Computed values

an N dangling bond (backed by three Ga) near the interface of Al2SiO5 on GaN(0001), 1.1 Å into the GaN from interface 2, the N face, (000-1), of GaN against Al2SiO5, total charge 0, reaction: N• + H2 → N-H + H
functional: HISS
remark: one path at one site in one model; not checked against measurements
reaction energy from separated reactants to separated products: -0.35 eV

amorphous In-Zn-O with In:Zn = 5:1, O atom (bonded to 3 In; 2.68 Å from the defect) at interstitial H (charge -1; as H on metal; nearest metals In at 1.8 Å, In at 1.9 Å, In at 2.1 Å, Zn at 3.1 Å and In at 3.4 Å)
functional: HSE06 on r²SCAN geometries
remark: such values missed their lab check; a learned potential made the glass; the structure isn't a minimum in HSE06; usually not the lowest form at this charge
quadrupole coupling C_Q of ¹⁷O: 5.49 MHz

amorphous In-Ga-O with In:Ga = 1:5, O atom (bonded to 3 Ga; to 1 In and 2 Ga without the defect; 3.96 Å from the defect) at an O vacancy (charge +2; the missing O was bonded to 3 Ga; nearest metals Ga at 2.1 Å, Ga at 2.4 Å, Ga at 3.0 Å, Ga at 3.1 Å and Ga at 3.6 Å)
functional: r²SCAN
remark: such values missed their lab check; a learned potential made the glass; includes a lasting rearrangement of the glass
quadrupole coupling C_Q of ¹⁷O: 2.62 MHz
field-gradient asymmetry η: 0.72

an O vacancy with added H near the interface of orthorhombic Hf0.5Zr0.5O2(100) on amorphous SiO2, 1.8 Å into the orthorhombic Hf0.5Zr0.5O2 from interface 1
functional: r²SCAN
remark: one site in one model; the same calculation in HSE06 missed its lab check
transition level above valence band of orthorhombic Hf0.5Zr0.5O2 (+1/-1): 3.92 eV

amorphous In-Ga-Zn-O (In:Ga:Zn = 5:1:6), metal atom (of those within 4 Å) whose 1s level changes most at interstitial H (charge +1)
functional: r²SCAN ΔSCF
remark: not checked against measurements; a learned potential made the glass; without the cell's charged background, about 0.2 eV higher per unit of positive charge; some sites aren't minima in HSE06; some sites include a lasting rearrangement of the glass
core-level Zn 2p binding-energy shift (relative to its element's mean in the defect-free film, mean over 17 sites where that is Zn): 0.13 eV
core-level Zn 2p binding-energy shift (relative to its element's mean in the defect-free film, lowest of 17 sites where that is Zn): -0.54 eV
core-level Zn 2p binding-energy shift (relative to its element's mean in the defect-free film, highest of 17 sites where that is Zn): 0.60 eV

B atom in an interstitial site at the Σ5 (310) symmetric tilt grain boundary with tilt axis [001] in fluorite NiSi$_2$, one impurity atom per 0.92 nm²
functional: GGA-PBEsol
remark: not checked against measurements; on the faces it's nearly two separate defects; the fracture surfaces are metastable; the cut leaves faces that lie above the crystal's plain ones
Rice-Wang change in the work of separation per solute atom (negative if embrittling) (solute left where the cleavage finds it): 0.06 eV

substitutional O replacing the dangling-bond N of the Ga3 back-bonded site near a Si$_3$N$_4$–polar GaN interface, depth 1.0 Å in the GaN, N-polar (000$\bar{1}$) face against Si$_3$N$_4$, interface 2
functional: r²SCAN
remark: one site in one model; the defect moves or rebonds away from this site; not checked against measurements
passivation reaction energy (negative if exothermic) exchanging atoms with O2 molecules and N2 molecules (Fermi level at mid-gap of GaN): -3.47 eV

Ru(10$\bar{1}$0) bearing 4.4 terrace F per nm², etch step *RuO3 + *F → RuO3F(g) (the Ru is an adatom, and takes F from the terrace), in-plane supercell area: 0.92 nm2
functional: rev-vdW-DF2//r²SCAN+rVV10
remark: not checked against measurements; its electronic state is in doubt; r2SCAN+rVV10's magnetism here may be an artefact; the saddle may be that of another motion
activation barrier: 0.18 eV
reverse barrier (from the adsorbed products): 0.41 eV

uncovered (111) face of iridium, band of the antisymmetric deformation of CH3 bonded to N (mixed with the umbrella of CH3 bonded to N; the lower in wavenumber of 2 such; one mode per cell) at the reacting site after the step Hf(NMe2)4 → Hf(NMe2)3* + NMe2*, slab model with a cell area of 1.0 nm²
functional: GGA-PBEsol
remark: such values missed their lab check in r2SCAN+rVV10; the product may have lower forms
harmonic wavenumber: 1309 cm-1

a Ga vacancy with added H near the interface of amorphous HfO2 on amorphous InGaZnO4, 1.0 Å into the amorphous InGaZnO4 from interface 1
functional: HSE
remark: one site in one model; the defect moves or rebonds away from this site; not checked against measurements
binding energy (positive if bound) relative to a free H atom (charge -2 before and after): 5.04 eV

(111) crystal plane of beta-phase PbF$_2$, as a surface, reaction Pb(HCOO)* + F* + HCOOH(g) → Pb(HCOO)2* + HF(g) at a top Pb atom (originally bonded to 7 F), in-plane supercell area: 1.35 nm2
functional: rev-vdW-DF2//r²SCAN+rVV10
remark: not checked against measurements; may include a rearrangement of the surface
reaction energy of the ligand's uptake: 0.23 eV

oxygen vacancy with incorporated nitrogen near the interface between amorphous Al$_2$O$_3$ and the amorphous InGaZn$_4$O$_7$ beneath it, in the amorphous Al$_2$O$_3$, 1.9 Å away from interface 1
functional: HSE
remark: one site in one model
net spin moment (charge state +5): 0.00 μB
length of the N atom's shortest bond, to O (charge state +5): 1.216 Å
intrinsic atomic orbital (IAO) charge of the N atom (charge state +5): 0.40 e